Computed values

Q: What does revPBE give for SnCd2GeO6 (R3, No. 146)?
A: The harmonic mean of the directional hole effective masses is 2.064 m0.

Task: estimate the GGA-PBE result for InAl2AsSb2 (Cm).
Answer: harmonic mean of the directional hole effective masses 0.094 m0

In the lab, SiC (F-43m) shows a hole mass of 0.45 m_e (3C), a shear modulus of 168 GPa (β, ZnS type), a Young's modulus of 414 GPa (polycrystal, chemically vapor-deposited), a C11 of 399 GPa (3C, Brillouin spectroscopy) and a C12 of 142 GPa (β, single crystal, 298 K).
Task: estimate the optB88-vdW result for 3C-silicon carbide (F-43m, No. 216).
Answer: harmonic mean of the directional hole effective masses 0.504 m0, isotropic shear modulus μ (Hill approximation) 195.6 GPa, Young's modulus E in the Hill approximation 448.1 GPa, stiffness matrix element C11 393.5 GPa and stiffness matrix element C12 119.1 GPa

Task: estimate the GGA-PBEsol result for LaAlO3 (I4/mcm) (+4.5% shear strain between [110] and [001]) (remark: doubtful).
Answer: harmonic mean of the directional hole effective masses 0.981 m0

Task: estimate the PW91 result for ZnSiO3 (C2/m) (-2.25% uniaxial strain along [010]) (remark: doubtful).
Answer: harmonic mean of the directional hole effective masses 1.106 m0

Q: What does GGA-PBE give for ZnCdTe2 (P3m1, No. 156) (-3% [11-20] uniaxial strain, lateral dimensions fixed)?
A: The harmonic mean of the directional hole effective masses is 0.184 m0, the strain energy is 6.248 meV atom⁻¹ and the σ_uniaxial (tensile > 0) is -1.918 GPa.

Task: estimate the RPBE result for GeSi3 (Cm, No. 8).
Answer: harmonic mean of the directional hole effective masses 0.265 m0

Task: estimate the revPBE result for Al2GaLuO6 (R3, No. 146).
Answer: harmonic mean of the directional hole effective masses 3.362 m0

Q: What does GGA-PBE give for zinc metatitanate (R-3, No. 148) (in the unit cell of CdTiO3) (remark: doubtful)?
A: The harmonic mean of the directional hole effective masses is 1.961 m0.

Q: What does GLLB-SC give for AlGaN2 (P3m1, No. 156) ((0001) biaxial strain, ε = -2%)?
A: The harmonic mean of the directional hole effective masses is 0.707 m0.

Task: estimate the GGA-PBE result for Hf3ZrO8 (Amm2) (-2.4% uniaxial strain along [010]).
Answer: harmonic mean of the directional hole effective masses 1.157 m0

Q: What does r2SCAN meta-GGA give for BiNa3Se3 (P2_13, No. 198) (P = 2 GPa)?
A: The harmonic mean of the directional hole effective masses is 1.125 m0.

Q: What does LAK give for Cs2Ge2Br3I3 (Cm, No. 8)?
A: The harmonic mean of the directional hole effective masses is 0.048 m0.

Q: What does r2SCAN meta-GGA give for carbon dioxide (P6_222, No. 180) (remark: doubtful)?
A: The harmonic mean of the directional hole effective masses is 1.736 m0.

Task: estimate the GGA-PBE result for orthorhombic silver sulphate (Fddd, No. 70) (remark: doubtful).
Answer: harmonic mean of the directional hole effective masses 1.194 m0

Q: What does GGA-PBEsol give for ZnCd3S4 (Cm, No. 8)?
A: The harmonic mean of the directional hole effective masses is 0.344 m0.

Q: What does optB88-vdW give for a 2D slab of MoWSe4?
A: The harmonic mean of the directional hole effective masses is 0.556 m0.

Q: What does r²SCAN+rVV10 give for LuLaMgSe4 (I4mm, No. 107)?
A: The harmonic mean of the directional hole effective masses is 0.621 m0.

Task: estimate the DFT-LDA result for In2Al3PAs4 (Cm).
Answer: harmonic mean of the directional hole effective masses 0.383 m0

Q: What does GGA-PBEsol give for scandium tantalate (Cmmm, No. 65)?
A: The harmonic mean of the directional hole effective masses is 2.111 m0, the isotropic shear modulus μ (Hill approximation) is 95.19 GPa, the Young's modulus E in the Hill approximation is 247.0 GPa, the Poisson's ratio (Voigt–Reuss–Hill average) is 0.297 and the polycrystalline longitudinal elastic wave velocity vl is 6.978 km s⁻¹.

Task: estimate the r2SCAN meta-GGA result for Ga2InScO6 (R3, No. 146) ((0001) biaxial strain, ε∥ = +1.5%, ε⊥ = 0) (remark: doubtful).
Answer: harmonic mean of the directional hole effective masses 2.157 m0

Task: estimate the DFT-LDA result for Zn4MgO5 (I-4m2, No. 119) ((100) biaxial strain, ε = -1.5%).
Answer: harmonic mean of the directional hole effective masses 0.550 m0

Task: estimate the DFT-LDA result for CuSbCl4 (C2/m) (remark: doubtful).
Answer: harmonic mean of the directional hole effective masses 2.050 m0

Task: estimate the PBEsol+D3(BJ) result for Janus SnSSe.
Answer: harmonic mean of the directional hole effective masses 0.531 m0